DFT results

Formula  Space group  System  Method  Result
Re3S4Cl  P-1  -  optB88-vdW  calculated bandgap 1.17 eV
Hf3SnS6Se2  -  sheet  DFT-r2SCAN  average nearest-neighbor distance ⟨dNN⟩ 2.549 Å; distance between the outermost atomic planes 3.289 Å; lattice parameter a 7.395 Å; b-axis length 25.50 Å; average distance between Sn and its 6 nearest neighbours 2.609 Å; average distance between Hf and its 6 nearest neighbours 2.581 Å
NbRuSb half-Heusler  -  -  HSE06@PBE  calculated Eg^dir 2.415 eV
cubic ZnCd3Te4  P-43m, no. 215  -  DFT-PBEsol  crystal density 5.876 g cm⁻³; average nearest-neighbor distance ⟨dNN⟩ 2.701 Å; lattice parameter a 6.366 Å; average distance between Cd and its 4 nearest neighbours 2.796 Å; average distance between Zn and its 4 nearest neighbours 2.645 Å
hexagonal Sn2SbBr  P-6m2, no. 187  -  DFT-PBEsol  lattice parameter a 4.258 Å; c lattice constant 7.840 Å; crystal density 5.923 g cm⁻³; average nearest-neighbor distance ⟨dNN⟩ 3.096 Å; shortest interatomic contact 3.046 Å
trigonal SnSi2Ge3  P3m1, no. 156  -  DFT-PBEsol  Debye temperature derived from elastic moduli 353.0 K
Ti2NbN3  I4/mmm  -  DFT-PBEsol  mean density of states in a window of roughly ±0.4 eV centred on EF 0.423 states/eV per atom
monoclinic HfZrSe4  P2_1/m, no. 11  sheet, 2 layers  PET-MAD-S 1.6+D3(BJ) (machine-learned potential)  cleaving energy 0.34 J m⁻²
orthorhombic FeW3Co2Ni2  Cmm2, no. 35  -  DFT-PBEsol  net magnetic moment μ 0.26 μ_B/atom
monoclinic HfTiSi2  P2_1/m, no. 11  -  DFT-PBEsol  mean atomic volume 15.7 Å3/atom
trigonal In4TeSeS2  P3m1, no. 156  neutral interstitial copper (Cu_i), under -1.5% of biaxial strain in the (0001) plane (on the ordered crystal's own axes), 32-atom cell, from the pure elements  PET-OMAD-S+D3(BJ) (machine-learned potential)  formation enthalpy 0.98 eV
rhombohedral Si3Ge3N8  R-3m, no. 166  -  PET-MAD-S 1.6 (machine-learned potential)  shear modulus (VRH average) 215.8 GPa; isotropic Young's modulus in the Voigt–Reuss–Hill (VRH) scheme 515.1 GPa; Γ-point frequency of the computational cell's topmost phonon branch 913.1 cm-1; ΔE_mix vs. Fd-3m Ge3N4 and Fd-3m Si3N4 62.36 meV per atom
tetragonal CoAgCu2(110) surface  P4/mmm, no. 123  3.8 Å film  DFT-PBE  mean density of states in a window of roughly ±0.2 eV centred on EF 0.616 states/eV per atom; degree of spin polarisation around EF -57.42 %; largest local magnetic moment (spin contribution) 1.801 Bohr magnetons
tetragonal KNaLi2Se2  P4mm, no. 99  selenium-site phosphorus (P_Se) (site 1 of 2), under +1% of biaxial strain in the (001) plane, 6.25% P  DFT-HSE06  calculated largest spacing between adjacent energy levels near the Fermi level 1.429 eV; calculated HOMO-LUMO gap 1.223 eV; total spin moment ms of the cell 1 Bohr magnetons; largest local magnetic moment (spin contribution) 0.316 Bohr magnetons
Remeika phase Ca3Rh4Sn13  -  tin-site lead (Pb_Sn) (12-fold site), 1 in 26  DFT-PBE  mean density of states in a window of roughly ±0.4 eV centred on EF 0.409 states/eV per atom
ilmenite-type MnNiO3  R-3  neutral O interstitial, 40-atom cell  DFT-r2SCAN  displacement d_max of the most displaced host atom 0.682 Å